First-principles data

At the r2SCAN with spin–orbit coupling level, conduction electrons in hexagonal Ba$_{3}$Sb$_{2}$P (space group P$\bar{6}$2m, #189) (remark: The undoped crystal's own electrons and holes change the coefficient by 10 μV/K or more up to 10¹⁸ per cm³ at 600 K and up to 10¹⁹ at 900 K, and the second set's often at heavier doping and lower temperature too. Those values hang on the gap, and on giving electrons and holes the same relaxation time. r2SCAN usually makes a gap too narrow. HSE06 gives these bands a gap of 0.62 eV) shows a highest power factor over relaxation time (300 K) of 18 ×10¹⁰ W/(m K² s), a highest power factor over relaxation time (600 K) of 44 ×10¹⁰ W/(m K² s) and a highest power factor over relaxation time (900 K) of 64 ×10¹⁰ W/(m K² s).

At the r²SCAN level, γ-CuBr (space group F-43m) shows a rms displacement along one axis at 298 K (Cu) of 0.199 Å and a rms displacement along one axis at 298 K (Br) of 0.151 Å.

At the r2SCAN+U+rVV10 level, monoclinic Bi$_{2}$FeO(SeO$_{3}$)$_{2}$Cl$_{3}$ (space group P2$_{1}$/m, #11) shows a vibrational free energy (50 K) of 53 meV/atom, a vibrational free energy (100 K) of 50 meV/atom, a vibrational free energy (200 K) of 35 meV/atom, a vibrational free energy (298 K) of 12 meV/atom, a vibrational free energy (600 K) of -97 meV/atom and a vibrational free energy (1000 K) of -299 meV/atom.

According to r²SCAN, rhombohedral LaWN$_{3}$ (lanthanum tungsten nitride) (space group R3c, #161) has a mean longitudinal polar phonon of 71 meV.

At the r2SCAN+U and HSE06 level, triclinic InCr(BF$_{4}$)F$_{2}$ (space group P1, #1) shows a largest longitudinal e of 0.47 C/m², a largest longitudinal d of 31.6 pC/N, a largest shear d of 65.5 pC/N, a size of hydrostatic d of 21.6 pC/N, a largest longitudinal g of 426 mV m/N and a largest thickness coupling k2 of 13.1 %.

At the r2SCAN+U level, orthorhombic MgMo$_{2}$O$_{5}$ (magnesium molybdenum oxide) (space group Cmcm, #63) shows a rms displacement at 298 K (O, a) of 0.095 Å, a rms displacement at 298 K (O, b) of 0.078 Å and a rms displacement at 298 K (O, c) of 0.086 Å.

According to HSE06 with spin–orbit coupling, Zn2Sn2As3P (space group C2) has a undoped Seebeck coefficient (600 K) of -541 μV/K and a undoped Seebeck coefficient (900 K) of -347 μV/K.

At the r2SCAN+rVV10 and r2SCAN level, orthorhombic Zn(NH$_{3}$)CO$_{3}$ (space group Pna2$_{1}$, #33) shows a strongest infrared line of 1410 cm-1, a strongest infrared line's intensity of 956 km/mol, a total infrared intensity of 4888 km/mol and a highest polar longitudinal frequency of 3499 cm-1.